Calculated properties

Within EV93, the (112̄0) surface plane of trigonal VTiN in P3m1, trigonal (d_slab = 7.2 Å) is found to have a density of states within about 0.2 eV of the Fermi level of 0.638 states/eV per atom, a spin polarisation near the Fermi level of 1.06 % and a largest spin moment on one atom of 0.831 μB.